DFT results

[r2SCAN+U] Sr2CrSnO6 (space group P4/mmm): valence-band hole effective mass within the ab plane = 2.3 m0
[r2SCAN+rVV10] C₂₀H₁₈CdN₂O₁₀ (space group P1̄): m_dh* = 4.9 m0, N_V (300 K) = 2.7e+20 cm^-3, energy separation between the two highest valence bands = 0.27 eV
[DFT (r2SCAN)] Ca₁₀As₆O₂₄Se (space group P3̄): calculated lowest direct bandgap = 3.45 eV
[r2SCAN+rVV10] PuScK₂S₄ (space group P2/m): E(VB) − E(VB−1) in the spin channel of the valence-band maximum = 0.17 eV
[hybrid DFT (HSE06)] TmTb₂Cs₃S₆ (space group C2/m) (remark: 4f levels left out): calculated lowest direct bandgap = 3.34 eV
[DFT (r2SCAN)] Al₂Cu₃Ca (space group Cmcm): Re(ε) at 633 nm = -8.6, dielectric loss factor ε″ at 633 nm wavelength = 19
[r2SCAN+rVV10] PaHCl2 (space group P63/mmc): L* (CIELAB colour) = 31, redness (a*) = 11, yellowness (b*) = -11, chroma in the CIE L*a*b* colour space = 15
[r2SCAN+rVV10] Ba(NH3)2(BH4)2 (space group Pnc2): H 1s orbital occupancy per atom = 0.8, barycentre of the filled part of the H 1s band referenced to the valence band edge E_v = -3.07 eV
[DFT (r2SCAN)] ScLa₃Ge₂ (space group Immm): La 5d PDOS at E_F (states/eV/La atom) = 0.77, La 4f PDOS at E_F (states/eV/La atom) = 0.090, Sc 3d PDOS at E_F (states/eV/Sc atom) = 1.05, Ge 4s PDOS at E_F (states/eV/Ge atom) = 0.009, Ge 4p PDOS at E_F (states/eV/Ge atom) = 0.17
[r2SCAN+rVV10] Tl2CeSe2Cl2 (space group I4/mmm): formation energy = -1.40 eV atom⁻¹
[DFT (r2SCAN)] LaCaLi₂F₈ (space group I4̄): calculated width of the forbidden gap in the insulating spin sub-band = 7.88 eV
[r2SCAN+rVV10] GaMg₂AgSe₄ (space group I4̄2m): bulk modulus B = 55 GPa